First-principles data

Calculations on HfRbCsO3 (space group No. 63) with r2SCAN+rVV10 yield a formation enthalpy of -2.7 eV per atom. With PBEsol, we obtain for RbIrSeS (space group P3m1) (temperature: 300) a maximum directional κ_lat at T = 300 K from the phonon BTE with PBEsol force constants of 13.56 W/(m·K), a lowest directional lattice thermal conductivity at 300 K (PBEsol) of 2.81 W/(m·K), a PBEsol ratio of κph along the most conductive direction to κph along the least conductive at 300 K of 4.8, a PBEsol-BTE mean phonon thermal conductivity at 300 K neglecting phonon-isotope scattering of 10.19 W/(m·K), an average phonon linewidth-to-frequency ratio at 300 K from the Boltzmann transport equation with PBEsol of 0.6 % and a Λ50 (PBEsol phonon BTE, 300 K) of 35.3 nm. With r2SCAN with independent particles and r2SCAN's gap, at long wavelengths, we obtain for CaBaSi (space group No. 129) a long-wavelength birefringence in the independent-particle approximation of 0.237 and an independent-particle refractive index in the long-wavelength limit of 4.05. With r2SCAN, we obtain for Bi2AgLu (space group No. 129) a formation enthalpy of -0.4 eV per atom. With a calculation of effective masses (r2SCAN on HSE06's structure, without spin-orbit coupling), we obtain for LiCdBO3 (lithium cadmium borate) (space group No. 174) an effective hole mass mh* along the direction of smallest mass of 2.01 m_e, a highest hole effective mass in any crystal direction of 2.62 m_e, a vertical energy spacing from the valence band edge to the next band below of 0.60 eV, a smallest splitting between the lowest and next conduction bands near the conduction band minimum of 2.15 eV, a minimum energy spacing between the highest and second-highest valence bands near the band edge of 0.41 eV and an energy separation between the CBM and the opposite-spin conduction band edge of 0.00 eV. With r2SCAN, we obtain for SnZrTe (space group No. 129) a solar absorptivity of a planar surface of 52 %, a Q_LSP (−ε′/ε″) at 300 nm of 0.21, a R(300 nm) of 54 %, a visible light transmission (VLT) at 10 nm film thickness of 22 % and a reflectance contrast between polarisations at 300 nm of 4 points. With PBEsol, we obtain for Th5SbTe4 (space group No. 87) (compare: mixture) a V_PBEsol of 30.52 Å3/atom and an energy of formation ΔEf (GGA-PBEsol) of -1.014 eV per atom. With r2SCAN, Reuss's bound at 300 K, we obtain for AuNa2As (space group No. 63) a r2SCAN-calculated K_Reuss at 300 K of 29 GPa. Calculations on TaLi2NaSe4 (space group No. 121) with r2SCAN yield a crystal density of 4.11 g/cm^3 and a cohesive energy (E_coh) of 3.96 eV per atom. Calculations on CoTa3 (space group No. 223) with r2SCAN+rVV10 yield a formation enthalpy of 0.0 eV per atom. With vdW-DF-cx, we obtain for SiSe (space group Pnma) a crystal density of 4.24 g/cm^3, a decomposition energy ΔEd (compound minus competing phases) of 130 meV per atom and a total density of states (TDOS) at EF of 0.03 per eV per atom. Calculations on Li3H2 (space group No. 164) with r2SCAN yield a magnetic moment per atom of 0.0 Bohr magnetons per atom. With linear response in PBEsol, we obtain for ThLaB2N2 (space group No. 38) a dimensionless e-ph coupling constant of 0.25. Calculations on ZrLaNaO4 (space group No. 62) with HSE06 yield a calculated bandgap energy of 5.5 eV. Calculations on BaP2O6 (barium metaphosphate) (space group No. 14) with r2SCAN, of the electrons alone, at long wavelengths yield a birefringence magnitude of 0.021 and a real part of the refractive index of 1.641. In the lab, BaP2O6 (amorphous) shows a refractive index of 1.5899 (at 546.1 nm). With r2SCAN+rVV10, we obtain for Na2PdCl5 (space group C2/m) a formation enthalpy of -1.4 eV per atom. With vdW-DF-cx, we obtain for SnTe (space group Pnma) a magnetic moment per atom of 0.0 Bohr magnetons per atom. Calculations on BaCl2·2H2O (space group No. 14) with r2SCAN yield a calculated bandgap energy of 6.1 eV. Calculations on IrBa2H5 (space group No. 31) with r2SCAN+rVV10 yield a magnetic moment per atom of 0.0 Bohr magnetons per atom. Calculations on K2PdP2 (space group Cmcm) with r2SCAN+rVV10 yield a magnetic moment per atom of 0.1 Bohr magnetons per atom. With rev-vdW-DF2, we obtain for TaWTe2 (space group P-6) a formation enthalpy of 0.0 eV per atom. With r2SCAN, we obtain for ScAgS2 (space group No. 65) a magnetic moment per atom of 0.0 Bohr magnetons per atom. Calculations on Mg2BaSi2 (space group No. 139) with r2SCAN yield a decomposition energy ΔEd (compound minus competing phases) of -9 meV per atom and a total density of states (TDOS) at EF of 0.15 per eV per atom. With HSE06, we obtain for CsAlSiO4 (space group F-43m) a formation enthalpy of -2.9 eV per atom.